{"formula": "slab model of the monoclinic HfO₂ (1̄11) surface (P21/c, free-standing, 8 cation layers)", "case": "44 Å² surface cell, 4 H₂O added to each of the top and bottom faces", "xc": "r2SCAN+rVV10", "remark": "not checked against measurements", "⟨dM–OH⟩ for surface μ_2-OH [angstrom]": 2.16, "⟨q_Bader⟩ of μ_2-OH at the surface [e]": -0.69, "mean Bader charge on H₂O at the surface with no bonds to cations [e]": -0.01, "average bond length of surface H₂O bonded to 1 metal atom [angstrom]": 2.31, "average q_Bader of surface H₂O bound to 1 cation [e]": 0.01}
{"formula": "unsupported 6-cation-layer (111) slab cleaved from ferroelectric o-ZrO₂ (Pca21)", "case": "polar axis along c, 1×2 cell, OH⁻ added to the positive face and H⁺ to the negative face, 2 of each per 92 Å² cell", "xc": "r2SCAN+rVV10", "remark": "not checked against measurements", "mean metal–OH distance for OH bonded to 2 metal atoms at the positive polar face [angstrom]": 2.25, "average QTAIM charge of OH with 2 cation neighbors at the surface with positive polarization charge [e]": -0.70}
{"formula": "unsupported 8-cation-layer (001) slab cleaved from ferroelectric o-Hf₀.₅Zr₀.₅O₂ (Pca21)", "case": "polar axis along c, alternating Hf and Zr planes, 2 H₂O adsorbed on each surface and 1 H⁺ transferred from the positive to the negative surface per 26 Å² cell", "xc": "r2SCAN+rVV10", "remark": "not checked against measurements", "mean distance from OH to its 2 neighboring cations at the surface with negative polarization charge [angstrom]": 2.19, "avg. Bader partial charge of OH (bound to 2 cations, negative polar surface) [e]": -0.69, "mean M–(μ_1-H₂O) distance on the P− side [angstrom]": 2.28, "average QTAIM charge of H₂O with 1 cation neighbor at the surface with negative polarization charge [e]": -0.02}